Computed values

compound; symmetry; case; functional; remark; result; measured
AgMg2InTe4; I-42m, No. 121; -; GW (G₀W₀@r²SCAN); -; calculated bandgap energy 2.4 eV; -
Ba2NiRhSn4; Amm2; -; r²SCAN; -; "EFG V_zz (Ni) 1.50 ×10²¹ V/m²; asymmetry parameter of the electric field gradient at Ni 0.07; abs(C_Q) for Ni 5.89 MHz; highest Ni NQR frequency 2.95 MHz; EFG V_zz (Rh) -3.12 ×10²¹ V/m²; asymmetry parameter of the electric field gradient at Rh 0.13"; -
NbMnAl; Imma, No. 74; -; r²SCAN; -; magnetic moment per atom 0.0 Bohr magnetons per atom; -
NiSb2O4; P42/mbc, No. 135; -; r²SCAN+U; -; "antiferromagnetic ordering temperature 27 K; mean-field ordering temperature 36 K; Weiss temperature θ_W -12 K; magnon bandwidth 15 meV; max. magnon speed 4.0 km s⁻¹; spin-wave velocity along the slowest direction 2.9 km s⁻¹"; Néel temperature = 47 K
C7H12ClO6P; P-1, No. 2; -; r²SCAN+rVV10; -; "avg. Bader vol. (C) 8.6 Å3; avg. Bader vol. (H) 4.9 Å3; avg. Bader vol. (P) 4.9 Å3; avg. Bader vol. (O) 15.1 Å3; avg. Bader vol. (Cl) 29.5 Å3"; -
ScHf2Ru4Al; R-3m, No. 166; -; r²SCAN; -; "absorption cross section per unit volume of a small sphere in water from 400 to 700 nm 10 μm²/μm³; absorption cross section per unit volume of a small sphere in water from 700 to 1350 nm 8.0 μm²/μm³"; -
La4Zn3In; R-3m, No. 166; -; r²SCAN; -; "absorption cross section per unit volume of a small sphere in water from 400 to 700 nm 19 μm²/μm³; absorption cross section per unit volume of a small sphere in water from 700 to 1350 nm 4.8 μm²/μm³"; -
Cs5AuI4; I4/m, No. 87; -; HSE06; -; calculated bandgap energy 4.1 eV; -
Li4SnRuO6; C2, No. 5; -; r²SCAN shifted to the HSE06 gap; -; "refractive index (589 nm, nearly ⊥ ab plane) 2.11; n (λ = 589 nm, E at 27° to b) 2.71; n(589 nm) at 27° from the a axis 4.56"; -
WMo; P-1, No. 2; -; r²SCAN; -; "shortest Mo–Mo distance 2.73 Å; shortest W–Mo bond length 2.73 Å"; -
Sc6Fe2Ge; Immm, No. 71; -; r²SCAN; -; "ρλ along the worst axis 67.5 ×10⁻¹⁶ Ω m²; spin polarization of the current 26 %"; -
Sr2RuAuN; P4/mmm, No. 123; -; r²SCAN; -; "ω_p 4.53 eV; rms Fermi velocity ⟨v_F²⟩^(1/2) 7.29 ×10⁵ m/s; ρλ 17.9 ×10⁻¹⁶ Ω m²; ħω_p,min 2.46 eV; largest principal plasma frequency 7.04 eV; product of bulk resistivity and mean free path (ρ_0λ) along the optimal axis 7.57 ×10⁻¹⁶ Ω m²"; -
Mn4As6S3; R3m; -; r²SCAN; -; "Mn 3d PDOS at E_F (states/eV/Mn atom) 0.33; As 4s PDOS at E_F (states/eV/As atom) 0.047; As 4p PDOS at E_F (states/eV/As atom) 0.20; S 3p PDOS at E_F (states/eV/S atom) 0.27"; -
AgMgGaF6; P-31c, No. 163; -; r²SCAN; -; "Ag 4d orbital occupancy per atom 10; Ag 4d-band center vs. VBM (occupied states) -0.55 eV; Ga 4s orbital occupancy per atom 0.4; Ga 4s-band center vs. VBM (occupied states) -7.49 eV; Ga 4p orbital occupancy per atom 0.5; Ga 4p-band center vs. VBM (occupied states) -5.65 eV"; -
Rb3AmP2S8; P21, No. 4; -; r²SCAN+rVV10; -; saturation magnetization 0.19 T; -
YPt2Cu; P4/mmm, No. 123; -; r²SCAN; metallic, and in good metals electrons carry most of the heat; "κ_el at room temperature from the Wiedemann–Franz relation 91 W/m-K; B/G 2.56; longitudinal sound velocity v_L 4.20 km s⁻¹; sound velocity v_T (shear mode) 2.13 km s⁻¹; average speed of sound 2.39 km s⁻¹; Debye temperature θ_D 278 K; minimum lattice thermal conductivity κ_min 0.72 W/m-K"; -
Ra2CmMoO6; I4/mmm, No. 139; -; HSE06; -; "maximum magnitude of the sphere-integrated Cm moment 6.35 μB; magnitude of the largest Mo magnetic moment within atomic spheres 0.50 μB"; -
Ta4Co4Si7; I4/mmm, No. 139; -; r²SCAN; -; "avg. Bader vol. (Ta) 13.9 Å3; avg. Bader vol. (Co) 11.6 Å3; avg. Bader vol. (Si) 12.8 Å3"; -
SrMgAu2Si2; P-3m1, No. 164; -; r²SCAN; -; "avg. Bader vol. (Sr) 19.1 Å3; avg. Bader vol. (Mg) 5.6 Å3; avg. Bader vol. (Au) 28.1 Å3; avg. Bader vol. (Si) 20.4 Å3"; -
Na3ScPu2Te6; C2/m, No. 12; -; r²SCAN+rVV10; -; largest local spin moment inside an integration sphere 4.96 μB; -
BaGaBi; P63mc, No. 186; -; r²SCAN+rVV10; -; "ω_p 1.30 eV; rms Fermi velocity ⟨v_F²⟩^(1/2) 5.32 ×10⁵ m/s; ρλ 157 ×10⁻¹⁶ Ω m²; ħω_p,min 0.96 eV; largest principal plasma frequency 1.44 eV; product of bulk resistivity and mean free path (ρ_0λ) along the optimal axis 129 ×10⁻¹⁶ Ω m²"; -
Y4AsPS2; P2/m; -; r²SCAN; -; "Y 4d orbital occupancy per atom 2.0; As 4s orbital occupancy per atom 1.5; occupied As 4s band center relative to the Fermi level -11.48 eV; As 4p orbital occupancy per atom 3.9; occupied As 4p band center relative to the Fermi level -3.28 eV; P 3p orbital occupancy per atom 4.0"; -
Dy4Te3S4; C2/m, No. 12; -; r²SCAN+rVV10; -; C46 12.3 GPa; -
La6Mg22Al; Fm-3m, No. 225; -; r²SCAN; -; ΔE_f -0.1 eV per atom; -
ZnBeTe2; Cm, No. 8; -; r²SCAN+rVV10; -; m_e* 0.44 m_0; -
CsReF8; P4/nmm, No. 129; -; r²SCAN + spin-orbit coupling; -; "spin-orbit-induced spin splitting in the valence band 0.00 meV; valence-band spin-splitting coefficient α 0.00 eV Å; conduction band spin-splitting energy 0.00 meV; spin-splitting coefficient α_CB 0.00 eV Å"; -
V2CrSi; P42/mmc, No. 131; -; r²SCAN; -; g(E_F) 0.52 per eV per atom; -
Sc3NiRh2Sn3; P-62m, No. 189; -; r²SCAN; -; "mean Bader charge on scandium atoms 1.56 e; mean Bader charge on nickel atoms -0.81 e; mean Bader charge on rhodium atoms -1.52 e; mean Bader charge on tin atoms -0.28 e"; -
LaInBi2; P4/mmm; -; r²SCAN+rVV10; -; "In 5p orbital occupancy per atom 1.4; Bi 6s orbital occupancy per atom 1.7; occupied Bi 6s band center relative to the Fermi level -10.62 eV; Bi 6p orbital occupancy per atom 3.3; occupied Bi 6p band center relative to the Fermi level -2.20 eV"; -
Li3MnNp3Se8; R-3m, No. 166; Np-237 Mossbauer data; r²SCAN; -; isomer shift (IS) at the Np site relative to NpAl2 12 mm/s; -
Sr3Au4Bi2; C2/m, No. 12; -; r²SCAN+rVV10; -; ρλ along the worst axis 459 ×10⁻¹⁶ Ω m²; -
SrCu4Si2; Cmmm, No. 65; -; r²SCAN; -; calculated bandgap energy 0.0 eV; -